DFT results

At the HSE06 on r²SCAN geometries level, a Zn atom (bonded to 4 O; 2.49 Å from the defect) at interstitial H (charge -1; as a hydroxyl; nearest metals Zn at 2.3 Å, Zn at 2.3 Å, Zn at 2.4 Å, Zn at 2.5 Å and Zn at 2.7 Å) in a-In-Zn-O (cation ratio In:Zn = 1:3) (remark: such values missed their lab check; a learned potential made the glass; it may ionize in a larger cell; metals trap two of the electrons, and in HSE06 such forms are almost never as stable as charge +1; includes a lasting rearrangement of the glass) shows a quadrupole coupling C_Q of ⁶⁷Zn of 13.5 MHz.
According to r²SCAN on r²SCAN+rVV10 geometries, an N atom (in NH; bonded to H, and to 3 Ru of the surface) of reacted atomic N (turned into NH (with H from the slab, on Ru)) on Ru(0001) with 1 ML of H in fcc sites (coverage = 0.99/nm2) (remark: other products may be lower) has a Bader charge of N (ground state) of -1.02 e, a Bader charge of N (with the core hole, counting its charge) of -1.11 e and an adsorbate's gain of Bader electrons with the core hole (which overstates the charge transfer) of 0.90.
At the r²SCAN molecular dynamics level, one impact of a neutral 5 eV H atom on Si(100)-(2×1), with one F on each dimer atom (incident along the normal, on a line that passes 1.31 Å from Si 2.5 Å below the top and 0.63 Å from Si 3.9 Å below the top, slab at 0 K, depths below the host's highest atom, negative above it) (remark: one trajectory, not a mean) shows a gain in potential energy (at 86.8 fs) of 0.65 eV.
According to transition-state theory on rev-vdW-DF2//r²SCAN+rVV10, the ligand transfer O* + BF3 → O-BF2* + F*, which hands F to a top Hf atom (originally bonded to 6 O) on m-HfO2(-111), clean surface (in-plane supercell area: 1.31 nm2) (remark: not checked against measurements; a higher saddle may lie on the way; the saddle covers only a later part of the step) has a log10 of the rate constant of crossing the barrier in s⁻¹ (from the adsorbed state, 150 °C) of 8.8, a log10 of the rate constant of crossing the barrier in s⁻¹ (from the adsorbed state, 250 °C) of 9.7 and a log10 of the rate constant of crossing the barrier in s⁻¹ (from the adsorbed state, 350 °C) of 10.3.
At the r²SCAN+rVV10 level, the band of the bend of OH bonded to two Zn (the highest in wavenumber of 3 such; one mode per cell) on amorphous InGaZnO4 with 6.9 OH per nm² (1.2 nm² cell) (remark: such values missed their lab check in r2SCAN+rVV10; one small patch, and a learned potential made the glass) shows a harmonic wavenumber of 770 cm-1 and a harmonic wavenumber with D in place of H of 568 cm-1.
According to detailed balance with unit sticking on rev-vdW-DF2, AlHBr2 adsorbed on Al-terminated Al3Ti(110) (remark: this method missed its lab check on binding energies) has a log10 of the desorption rate constant in s⁻¹ (200 °C) of -4.6, a log10 of the desorption rate constant in s⁻¹ (300 °C) of -0.9 and a log10 of the desorption rate constant in s⁻¹ (400 °C) of 1.7.
At the HSE06 + Boltzmann transport with a constant mean free path level, LiRuSn4 (I4/mcm) (r2SCAN structure) (remark: not checked against measurements) shows a transverse orbital magnetoresistance Δρ/ρ (averaged over three axes, with field times mean free path at 100 T nm) of 2.3 %, a transverse orbital magnetoresistance Δρ/ρ (averaged over three axes, with field times mean free path at 1000 T nm) of 62 %, a longitudinal orbital magnetoresistance Δρ/ρ (averaged over three axes, with field times mean free path at 100 T nm) of 0.92 % and a longitudinal orbital magnetoresistance Δρ/ρ (averaged over three axes, with field times mean free path at 1000 T nm) of 21 %.
According to rev-vdW-DF2, H loss from HCN* to give CN* and H* on Si-terminated C49-TiSi2(021) (a axis shortest, b axis longest) (remark: this method missed its lab check) has an activation barrier from the adsorbed reactant of 1.03 eV and an energy of the transition state relative to the gas-phase reactant of -0.93 eV.
At the rev-vdW-DF2//r²SCAN+rVV10 level, the reaction H2O(g) → O(surface) + H2(g) on copper (111) surface, bare before adsorption, with 13.7 × 10¹⁴ O atoms/cm² adsorbed (in-plane supercell area: 0.66 nm2) (remark: r2SCAN+rVV10 missed its lab check; a rebuilt layer, which a real surface needn't reach) shows a mean reaction energy (from zero up to this coverage) of 0.96 eV.
At the r²SCAN+rVV10 level, the reaction P-O + HF → P-F + H-O of one molecule with one P-O bond in amorphous phosphosilicate with a 1:8 phosphorus-to-silicon atom ratio (represented by Si32P4O74) (bare site, one P–O bond (1.58 Å, P–O–P angle 132°) chosen for a low-lying TS, with 4 O around the P to be attacked and 2 P around the leaving O) (remark: the glass is a bond-switching model) shows a Bader charge of the attacked P of 3.76 e and a Bader charge of the leaving O of -1.55 e.
At the DFT (r2SCAN) level, Pt solute atom at an Ti lattice site near the I2 SF on (0001) of Ti (P63/mmc) (remark: not checked against measurements; this method probably overstates the magnetism) shows a segregation energy (on the site nearest the fault plane, negative if bound) of -0.214 eV and a segregation energy (on the lowest site near the fault, negative if bound) of -0.247 eV.
According to r²SCAN+rVV10, the reaction O-H* + MoCl5 → O-MoCl4* + HCl at a full inhibitor layer of acetic acid (bound by AcOH + OH* → C2H3O2* + H2O; 4.5 per nm²), less one molecule per cell, on hydroxylated monoclinic ZrO2 (-111) surface with a bridging OH density of 4.5 nm⁻² (1.33 nm² periodic slab model) (remark: an unconfirmed saddle) has a reacting H-Cl distance at the transition state of 2.08 Å, a reacting Mo-O distance at the transition state of 1.96 Å, a reacting O-H distance at the transition state of 1.01 Å and a reacting Mo-Cl distance at the transition state of 3.69 Å.
According to DFT (PBEsol), Mg grown pseudomorphically on Ti(0001) (remark: the same calculation in r2SCAN+rVV10 missed its lab check on wetting; the slab's magnetism may be an artefact) has an energy per atom to add monolayer 1 from the unstrained bulk metal (negative if it wets) of -0.35 eV, an energy per atom to add monolayer 2 from the unstrained bulk metal of 0.00 eV, an energy per atom to add monolayer 3 from the unstrained bulk metal of 0.08 eV, a change in surface energy from the first monolayer, against the bulk metal of -0.78 J/m², a binding energy per atom of the first monolayer against free atoms (positive if bound) of 2.07 eV and an energy per atom to bury the first monolayer under the substrate's top layer of 0.82 eV.
According to RPBE//rev-vdW-DF2, the CH3NC(CH3)N* → CH3CNCH3* + N* step on ruthenium/silicon-terminated CsCl-type RuSi(110) (remark: not checked against measurements) has a reaction energy (each species adsorbed separately) of 0.23 eV.
At the rev-vdW-DF2//r²SCAN+rVV10 level, the reaction O-AlMe2* + O3 → O-AlMe(CH2-OOOH)* (oxidant's insertion; following O-H* + AlMe3 → O-AlMe2* + CH4; the grafted Al is bonded to one O and one OH of the surface) on SiO2(101) surface (α-cristobalite) bearing 4.9 OH/nm² as single silanols (1.63 nm² simulation cell) (remark: not checked against measurements) shows an adsorption energy before reaction (negative if bound) of -0.43 eV and a reaction energy (from the separated reactants to the product) of -1.68 eV.
At the rev-vdW-DF2 level, the reaction 1/2 [RhCl(PF3)2]2(g) + 1/4 N2H4(g) → Rh(s) + 2 PF3(g) + 1/4 N2(g) + HCl(g) (remark: this method missed its lab check, putting depositions too far uphill) shows an electronic reaction energy of 1.00 eV, a reaction free energy with each gas at 1 bar (200 °C) of -1.10 eV, a reaction free energy with each gas at 1 bar (300 °C) of -1.48 eV and a reaction free energy with each gas at 1 bar (400 °C) of -1.85 eV.